Compound & Symmetry & System & Theory & Remark & Result \\
\hline
CdSr₂H₆ & P3̄m1 & - & GGA-PBEsol & - & mass per unit volume 4.478 g/cm^3; average nearest-neighbor distance 2.120 Å; unit-cell edge length a 5.454 Å; cell length c 4.228 Å; average Cd-site bond length (6 nearest neighbors) 1.999 Å \\
CuSr₄O₅ & I4/m & - & r²SCAN & doubtful & mh* (harmonic average over directions) 1.699 m0 \\
ZrMnY₂S₆ & R3 & -1.6% isotropic strain within the (101̄0) plane & PET-OMat-S (machine-learned potential) & - & elastic strain energy 3.014 meV per atom; mean in-plane normal stress in the tension-positive convention -1.314 GPa \\
CdPdY & P6̄2m & - & r²SCAN & - & density of states within about 0.2 eV of the Fermi energy 0.717 states/eV per atom \\